When gaseous AlHBr2 (name: dibromohydridoaluminium) is calculated with ωB97X-D3(BJ), the zero-point vibrational energy (ZPVE) is 0.254 eV.
We ran harmonic transition-state theory on optB88-vdW//rev-vdW-DF2 on CH3N(CH3)CH2C(CH2)O* dissociation to CH3N(CH3)CHC(CH2)O* + H* at the (111) surface of copper (remark: the same calculation in rev-vdW-DF2 missed its lab check on barriers) and found that its log10(k1/s⁻¹), forward step, T = 200 °C is 6.3, its log10(k1/s⁻¹), forward step, T = 300 °C is 7.7, its log10(k1/s⁻¹), forward step, T = 400 °C is 8.8 and its log10 of the reverse rate constant in s⁻¹ at 300 °C, per site at unit coverages is 9.6.
We ran r²SCAN with HSE06 band edges on a substitutional P impurity at the Ga site in alpha-Ga2O3 (space group R-3c, no. 167) (optimal growth conditions for doping, P at -0.71 eV and Ga at -0.34 eV on a chemical-potential scale where the pure elements are 0) (remark: not checked against measurements) and found that its formation energy (charge +2, Fermi level at VBM) is -4.32 eV, its formation energy (charge 0, Fermi level at VBM) is 4.28 eV and its formation energy ΔEf with the Fermi level at the center of the bandgap is 0.32 eV.
We ran DD-PBE0 on HSE06 geometries on an As antisite on the Ga site in AsGa (charge +1, spin 1/2, about Td symmetry, nucleus: Ga with 4 As at 2.45 to 2.46 Å, 4.63 Å from the atom with the most spin, mean of 12 alike) and found that its spin density integrated over the atom's Voronoi cell is 0.000 electrons.
When initially bare (10-10)-oriented AlN after a surface uptake of 4.3 × 10¹⁴ HF/cm² (lateral cell area of 0.93 nm²) is calculated with r²SCAN+rVV10, the nbb,broken per simulation cell is 0.0.
When a t-ZrO2 (112) slab in vacuum (P42/nmc, 8 cation layers) (indices for (a, b, c) = (3.6, 3.6, 5.2) Å, substitutional NH on O sites, 1 per 37 Å² on each side) is calculated with PBEsol on r²SCAN+rVV10 geometries (remark: not checked against measurements), the polymorph energy of the bulk from which the slab was cut, measured from the monoclinic (P21/c) bulk is 78.7 meV per cation.
We ran optB88-vdW//rev-vdW-DF2 on an adlayer of atomic Ni on Ni-terminated δ-Ni2Si(100) (axes b < a < c) (1.05 nm² cell) (remark: not checked against measurements; the surface itself rearranges; lies above a mixture of thinner and denser layers in rev-vdW-DF2) and found that its mean formation energy per adsorbate under Ni-rich conditions (μ_Ni of the bulk solid) at 19.1 nm⁻² is 0.22 eV.
When fluorite-type In2Pt (after r2SCAN structural relaxation) is calculated with LAK, the ⟨vF⟩ is 12.4 ×10⁵ m/s.
When an O atom (bonded to 2 In and 1 Zn; 3.44 Å from the defect) at interstitial H (charge +1; as a hydroxyl; nearest metals In at 2.4 Å, In at 2.5 Å, In at 2.6 Å, In at 2.8 Å and In at 3.3 Å) in amorphous In-Zn oxide (In:Zn = 5:1) is calculated with r²SCAN (remark: such values missed their lab check; a learned potential made the glass), the ¹⁷O NMR quadrupolar coupling parameter C_Q is 4.25 MHz and the EFG asymmetry parameter η is 0.61.
We ran LDA on polar orthorhombic (Pca21) ZrO2 with Ba on 3.12% of the cation sites and Nb on 6.25% of the cation sites (zero external stress, random alloy modelled by one Zr29Nb2BaO64 SQS) and found that its direction-averaged clamped-strain static permittivity is 26.4, its static k value along the long a-axis at fixed strain is 23.0, its constant-strain static dielectric constant, b-axis component is 29.3 and its static dielectric tensor component ε33 at fixed strain, with 3 along the polar axis c is 26.8.
When SiMe4 adsorbed on α-cristobalite SiO2(101) with 4.9 single silanols per nm² (coverage 0.61 per nm², intact) is calculated with HSE06-D3//r²SCAN+rVV10 (remark: the same calculation in r2SCAN+rVV10 missed its lab check), the binding energy to the surface (negative if bound) is -0.49 eV.
When an excess K atom in non-crystalline Nb2O5 (charge state +1, EF at midgap, averaged over the lowest-energy site of each cell) is calculated with HSE06 on r²SCAN geometries (remark: not checked against measurements; a learned potential made the glass), the incorporation energy relative to an isolated K atom is -4.49 eV.
When Cu/Au(2 ML)/Ru(0001) (single adatom, pseudomorphic film) is calculated with r²SCAN+rVV10 (remark: not checked against measurements; the added element's arrangement is assumed), the Ea for hopping along the fast-diffusion direction is 0.090 eV.
When a free-standing (001) film of 6 cation layers cut from polar orthorhombic (Pca21) Hf0.5Zr0.5O2 (polar axis c, Hf and Zr in alternate planes, 1×2 cell, with 2 × (OH⁻ added on the positive face and H⁺ added on the negative face), doped with 2 N for O and 1 O vacancy per 53 Å² cell, dopants in the outermost cation layer at the polarization's negative face) is calculated with PBEsol on r²SCAN+rVV10 geometries (remark: the same calculation in r2SCAN+rVV10 missed its lab check; includes a lasting rearrangement of the host; includes the doped film's leaving its phase with the dopants in the middle), the energy change on dopant segregation from the middle of the slab (negative if energetically preferred) is -0.568 eV per N.
When a freestanding [10-10]-oriented nanowire, 0.87 nm in diameter, of Os (space group P6_3/mmc, no. 194) (20 atoms per period) is calculated with r²SCAN (remark: magnetic here, unlike the bulk, perhaps spuriously; functionals differ widely on its moments), the g(EF), electronic density of states per atom at the Fermi level is 0.921 states/(eV atom).
When P on O's site in alpha-Al2O3 (space group R-3c) (charge 0, spin 1/2, about C2 symmetry, nucleus: O with 4 Al at 1.85 to 1.95 Å, 2.95 Å from the atom with the most spin, mean of 2 alike) is calculated with r²SCAN on HSE06 geometries, the electric quadrupole interaction constant eQV_zz/h of O-17 is -2.41 MHz and the spin density integrated over the atom's Voronoi cell is 0.016 electrons.
When N on O's site in amorphous In-Zn oxide (In:Zn = 1:2) (at an O site originally bonded to Zn at 1.86 Å, Zn at 1.90 Å, Zn at 1.90 Å) is calculated with r²SCAN (remark: a learned potential made the glass; not checked against measurements, and a related check on crystals missed; a single hole may be bound too weakly; one site in one model), the effective U parameter (correlation energy) is 0.37 eV.
We ran HSE06 on Si on an outer site of N in free-standing monolayer WSi2N4 (remark: a carrier spreads over the cell; such sites, shapes and spins missed their lab check) and found that its M_tot (spin only, q = 0) is 1 μ_B.
We ran transition-state theory on HSE06-D3(BJ)//r²SCAN+rVV10 on the reaction Si-H* + HfCp(OMe)3 → Si-Hf(C5H5)(OMe)2* + MeOH (HfCp(OMe)3 = (cyclopentadienyl)trimethoxohafnium) on Si(100)-(2×1):H with one H per dimer atom (lateral cell area 1.18 nm², under 10 Pa of gas) (remark: r2SCAN+rVV10 missed its lab check on sticking probabilities; with estimated vibrations) and found that its base-10 logarithm of the unimolecular rate constant from the adsorbed state in s⁻¹ at 250 °C is 1.2.
We ran RPBE on rescaled rev-vdW-DF2 geometries on Si in place of one Ti atom 1.0 Å below the Si-terminated C54-TiSi2(111) surface (lattice constants ordered a < b < c) (remark: the same calculation in rev-vdW-DF2 missed its lab check on pure metals; the clean surface is partly reconstructed; a whole plane shifted sideways, so it may depend on the slab's size) and found that its reaction energy ΔE for host + Si(s) → Si-substituted host + Ti(s) is 2.55 eV and its segregation energy relative to the equivalent site 4.7 Å below the surface (negative if this site is favored) is -1.40 eV.
We ran r²SCAN on interstitial C at the metastable form of the coincidence interface of Al-terminated θ-CuAl2(001) with N-terminated WC-type TaN(0001) (most stable interstitial site, solute density one per 1.08 nm², cells matched 3:15 at the surfaces, in-plane twist 15°, TaN strains 0.1% and -3.7%) (remark: not checked against measurements; an idealized interface, with no sites tried inside the TaN; the clean interface may be only metastable; a lower structure may exist) and found that its segregation energy referenced to an interstitial site in bulk CuAl2 (negative values favor segregation) is -0.43 eV.
We ran r²SCAN+rVV10 with HSE06 band edges + a hydrogenic model with r²SCAN's band mass on a substitutional Hf impurity at the In site in AsIn (optimal growth conditions for doping, Hf at -2.06 eV and In at -0.44 eV on a chemical-potential scale where the pure elements are 0) (remark: not checked against measurements) and found that its formation energy (charge 0, Fermi level at VBM) is 1.37 eV.
When regular Zn-O bond near the a-SiO2/a-InGaZnO4 interface (0.6 Å into the amorphous SiO2 from interface 1, total charge 0, reaction: among the atoms of Zn-O + NH3, a step that breaks In-O, In-O, Zn-O, Zn-O, Zn-O, Si-N and N-H and forms In-O, Zn-N, Zn-O, Zn-N and O-H) is calculated with HISS (remark: one path at one site in one model; may include a change elsewhere in the stack; not checked against measurements), the total-energy change from initial to final state is 2.39 eV.
When a C atom (in CF; bonded to F, and to 4 Mo of the surface) of reacted CF2 (split into CF (on Mo) and F (on Mo)) on bare (110)-oriented molybdenum surface (adsorbed at a surface density of 0.89 × 10¹⁴ per cm²) is calculated with RPBE ΔSCF on r²SCAN+rVV10 geometries (remark: its lab check passed, but had no case like this; other products may be lower), the C 1s XPS peak position on a Fermi-referenced binding-energy scale calibrated with one measured line is 284.41 eV.